Simulation summary

r²SCAN+rVV10 predicts that hydrogen at the coherent interface between copper (111) and bilayer hexagonal BN (A = 0.66 nm² per solute, coincidence lattice of 1:1 surface meshes, azimuthal rotation 0°, BN strained by 0.7% and 0.7%) (remark: the same calculation in r2SCAN missed its lab check; an idealized interface, with no sites tried inside the BN; may not be fully relaxed) has a change in Griffith work of interfacial separation per solute atom (Rice-Wang, negative if embrittling), solute on the copper fracture surface of -0.13 eV and a ΔW_sep (solute on the Cu fracture surface) of -0.03 J/m2.
r²SCAN + transition-state theory predicts that O vacancy in amorphous In–Ge–O with a cation ratio In:Ge of 5:1 (averaged across sites) (remark: a learned potential made the glass; not checked against measurements; leaves out hops that are too fast for the theory, which lowers the mean) has a log₁₀ Γv (Γv in s⁻¹), minimum-barrier vacancy hop, charge +2, T = 100 °C of 4.4, a log₁₀ Γv (Γv in s⁻¹), minimum-barrier vacancy hop, charge +2, T = 250 °C of 6.8 and a log₁₀ Γv (Γv in s⁻¹), minimum-barrier vacancy hop, charge +2, T = 400 °C of 8.1.
DFT (PBEsol) predicts that the band of the O-H stretch of weakly hydrogen-bonded OH bonded to Si (the lower in wavenumber of 2 such; one mode per cell) at the reacting site before the step O-H* + HfCp(NMe2)3 → O-Hf(NMe2)3* + CpH on Q³ α-cristobalite SiO2(101) surface (4.9 SiOH nm⁻²) (cell area 1.6 nm²) (remark: not checked against measurements) has an IIR per cell (E ⊥ surface) of 15 km/mol.
r²SCAN on HSE06 geometries predicts that the (N_O–V_O) defect complex in cubic yttrium sesquioxide (space group Ia-3, No. 206) (charge 0, spin 1/2, about C1 symmetry, nucleus: O with 4 Y at 2.18 to 2.35 Å, 6.21 Å from the atom with the most spin) (remark: in a test radical the isotropic part was over 25% off the all-electron value) has a Fermi contact hyperfine coupling a_iso of ¹⁷O of -10.2 MHz and an anisotropic part b of the ¹⁷O hyperfine interaction (A∥ = a_iso + 2b) of -1.53 MHz.
optB88-vdW//rev-vdW-DF2 gives N2 adsorbed on Rh(111) precovered with 2.5 Me-amd per nm² (1.57 nm² cell, Me-amd: N,N'-dimethylacetamidinate) (remark: the same calculation in rev-vdW-DF2 missed its lab check on clean surfaces) an adsorption energy (negative values indicate binding) of -0.73 eV.
rev-vdW-DF2 gives solid Fe(C10H16NO2)(hmds) (C10H16NO2 has SMILES CC([O-])=CC(C)=NCC1CCCO1) (4 formula units per primitive cell of the P21/c molecular crystal) (remark: this method missed its lab check on differences between like compounds; this functional's sublimation energies depend on the pseudopotentials) a static-lattice sublimation energy of 145.2 kJ mol⁻¹, a sublimation enthalpy at 298 K from the static energy with a −2RT correction of 140.3 kJ mol⁻¹, a cohesive energy of the crystal relative to unrelaxed molecules of 153.2 kJ mol⁻¹ and a ΔE_relax (isolated molecule, crystal geometry → optimized geometry) of -8.0 kJ mol⁻¹.
PBEsol + non-self-consistent spin-orbit coupling on rescaled r²SCAN geometries gives a suspended (0001)-oriented film, 2.9 nm in thickness, of rhenium (space group P6_3/mmc, No. 194) (at 300 K, for charge transport in the [11-20] direction in a slab of 13 atomic planes) (remark: not checked against measurements; a lower magnetic state may have been missed) a width-normalised Sharvin conductance GSh/W of 37.5 G₀/nm, a Sharvin conductance per unit area of 1.01 ×10¹⁵ S/m², a (G_bal/A)/(G_bal/A)_bulk of 1.03 and a CRTA conductivity divided by the bulk value at identical τ of 1.02.
r2SCAN meta-GGA gives an O atom (bonded to 1 In, 1 Ga and 2 Zn; 2.81 Å from the defect) at an O vacancy (charge 0; the missing O was bonded to 1 In and 2 Zn; nearest metals Zn at 1.6 Å, Zn at 1.6 Å, In at 2.1 Å, Zn at 2.8 Å and In at 3.0 Å) in a-In–Ga–Zn–O with cation ratio In:Ga:Zn = 1:1:2 (remark: not checked against measurements; a learned potential made the glass; with the core hole its sign may differ) an O 1s binding energy shift in the initial-state approximation, relative to the O mean in the pristine film of 0.19 eV and an initial-state ΔBE(O 1s) vs. the same atom without the defect of 0.12 eV.